Simulation summary

HSE06+SOC gives SiGe (Ge content 87.5%)/In0.5Al0.3125Ga0.1875P (substrate: Ge(110)) a band offset VBM(Si0.125Ge0.875) − VBM(In0.5Al0.3125Ga0.1875P) of 1.10 eV, a calculated energy gap of Si0.125Ge0.875 of 0.767 eV and a calculated energy gap of In0.5Al0.3125Ga0.1875P of 2.17 eV.
r2SCAN+rVV10 predicts that a Pm-3m SrMg(100)/I4/mcm Ba3SiO5(112) junction (remark: this method failed a lab check: work of separation) has an interface separation energy of 0.872 J m⁻².
r²SCAN gives Sn on SiGe(001) an interface energy E_int of 0.449 J m⁻².
r2SCAN+rVV10 gives an I4/mmm TiAl3(101)/P4/mmm NbIr(101) junction an interface separation energy of 4.12 J m⁻², a minimum interfacial distance of 2.43 Å and a ΔΦ (TiAl3 relative to NbIr) of 0.0915 eV.
r2SCAN+rVV10 gives a Fddd TiSi2(001)/Fm-3m Cu(100) junction, lattice match 3 an interface separation energy of 3.07 J m⁻², a minimum interfacial distance of 2.30 Å and a ΔΦ (TiSi2 relative to Cu) of -0.819 eV.
r²SCAN predicts that Nb on InGaP2(110) has an interface energy E_int of -0.853 J m⁻².
r2SCAN+rVV10 predicts that P4/mmm Sr2Nb5O9(001) on P-6m2 WC(10-10) has an interface separation energy of 2.94 J m⁻², a minimum interfacial distance of 2.27 Å and a ΔΦ (Sr2Nb5O9 relative to WC) of -2.80 eV.
r2SCAN+rVV10 with HSE06 band edges gives P63/mmc Er(10-10) on F-43m SiGe(110) (remark: this method failed a lab check: a barrier's change between two metals on one substrate; 4f levels left out) an n-type barrier height of 0.672 eV and a p-type barrier height of 0.336 eV.
r2SCAN+rVV10 predicts that a P42/mnm TiO2(101)/P42/mnm MgF2(101) junction, lattice match 3 has an interface separation energy of 2.20 J m⁻², a minimum interfacial distance of 2.04 Å and a potential step due to the interface dipole of 0.165 eV.
r2SCAN+rVV10 gives a Fd-3m TiW(100) [bcc (100)]/C2/m MgV2O6(001) junction (remark: this method failed a lab check: work of separation) an interface separation energy of 2.72 J m⁻².
an estimate of the branch point (r2SCAN) gives InGaN2 [I-42d] a charge neutrality level (CNL) measured from the top of the valence band of 1.50 eV.
r2SCAN+rVV10 predicts that a P4/nmm ZrSiSe(001)/Ama2 Sr2GeSe4(100) junction (remark: this method failed a lab check: work of separation) has an interface separation energy of 0.326 J m⁻².
r2SCAN+rVV10 predicts that P21/c La2Si2O7(001) on I41/amd GdVO4(110) has an interface separation energy of 1.22 J m⁻², a minimum interfacial distance of 2.02 Å and a potential step due to the interface dipole of 0.369 eV.
r2SCAN+rVV10 gives a P63/mmc Er(10-10)/C2/c Cu6Sn5(001) junction an interface separation energy of 2.81 J m⁻², a minimum interfacial distance of 2.62 Å and a ΔΦ (Er relative to Cu6Sn5) of -0.870 eV.
r2SCAN+rVV10 with HSE06 band edges gives I-42d SiO2(101) on R-3c AlF3(10-11), lattice match 2 a band offset VBM(SiO2) − VBM(AlF3) of 2.36 eV and a band offset CBM(SiO2) − CBM(AlF3) of -0.558 eV.
r2SCAN+rVV10 gives Ag(111) on an YF3(010) substrate an interfacial distance of 2.64 Å.